Calculated properties

WMoSc₂Mg₂O₈ (C2/m) (uniaxial strain ε = +1.5% along [010]) was studied in PBEsol (remark: not the ground state; doubtful: two programs disagree under PBEsol), where its largest atomic spin magnetic moment equals 0.924 Bohr magnetons and its strain energy equals 1.644 meV/atom.
TaCrSrBaO₆ (F4̄3m) (under 6 GPa) was studied in HSE12 (remark: not the ground state), where its largest atomic spin magnetic moment equals 2.567 Bohr magnetons.